[ωB97M-V/SMD//B3LYP-D4] TS2 for cleavage of the Si–O bond of the SiO₂ model cluster Si(OH)₃-OSi(OH)₂F by H₃PO₄ in water, 3 further explicit waters, etchant at 1 mol/L, associative path; at this point: H transfer: bond order (Wiberg) of the Si–O linkage to the departing fragment = 0.64, intrinsic atomic orbital partial charge on the central silicon atom = 1.89 e, q_IAO(leaving O) = -1.02 e